First-principles data

We ran rev-vdW-DF2//r2SCAN+rVV10 on the CH₃F/m-HfO₂(1̄11) adsorption system, fluorinated surface with 18.3 fluorine atoms/nm² (coverage 0.76 × 10¹⁴ cm⁻², molecular state) (remark: not checked against measurements; the surface is metastable, as it has a lower form; a bond of the surface opens) and found that its adsorption energy (negative if bound) is -0.53 eV.
We ran DD-PBE0 on HSE06 geometries on a substitutional Sn impurity next to C in an interstitial position in silicon (Si) (charge +1, spin 1/2, about Cs symmetry, nucleus: Si with 1 C at 1.83 Å, 3 Si at 2.33 to 2.65 Å and 1 Sn at 2.70 Å, 1.83 Å from the atom with the most spin) (remark: sensitive to the k-mesh) and found that its net spin on the atom (in its Voronoi cell) is 0.018 electrons.